Calculated properties

- ordered BeSn0.5Ge0.5P2 (space group #82): DFT-HSE06 lattice thermal conductivity along the most conductive direction at 300 K from the Boltzmann transport equation with HSE06 43.93 W/mK